We ran r²SCAN+rVV10 on a surface Si atom (bonded to 3 Co and 2 Si, and to Al of the adsorbate; level with the adsorbate-free surface's top heavy atom; one of 2 alike) beside reacted AlMe2Cl (split into CH3AlCl (on Co and Si) and CH3 (on Si)) on clean Si-Co-Si trilayer-terminated CoSi$_{2}$(111) (coverage 0.91 per nm²) (remark: other products may be lower) and found that its smallest bonded Si–Co distance is 2.24 angstrom, its longest Si-Co bond distance is 2.28 angstrom, its d$_{min}$(Si–Si) is 2.56 angstrom, its largest bonded Si–Si distance is 2.61 angstrom and its Si–Al bond length to the adsorbate is 2.71 angstrom.